reaction Rh(cod)* → Rh(cyclo[CH2CH2CHCHCH2CHCHCH])* + H* on Rh(211), cod: 1,5-cyclooctadiene / r2SCAN+rVV10//rev-vdW-DF2 (remark: the same calculation in rev-vdW-DF2 missed its lab check; the slab's lower magnetic state isn't used) / activation energy (Ea) relative to the adsorbed reactant state: 0.50 eV
OH-covered amorphous InGaZnO₄ (6.9 nm⁻²), etch step *Ga + *OH + HI(g) → *Ga-I + H2O(g) (HI turning OH into H2O, with its I going to Ga), surface area of 1.16 nm² per cell / r2SCAN+rVV10 (remark: one patch of a glass that a learned potential made; the surface is metastable, as it has a lower form) / change in zero-point energy on adsorption, before reaction: 0.05 eV / ZPVE correction to ΔE_rxn (separated products relative to separated reactants): 0.07 eV